| compound | space group | case | method | remark | result |
|---|---|---|---|---|---|
| Al5 Re2 Ta1 Ti1 | Cm | - | DFT (r2SCAN) | - | enthalpy of formation -0.3 eV per atom |
| Mg6Pd2AlGa | Pmm2 | -0.5% uniaxial strain along [010] | DFT-PBEsol | - | volume per atom 19 Å^3/atom |
| Sc2 Se3 | Fddd | - | DFT (r2SCAN) | doubtful | effective mass of electrons 0.44 mₑ |
| CsRb3Pd2H8 | P-4 | at 2 GPa | DFT-PBEsol | - | effective mass of electrons 1.05 mₑ |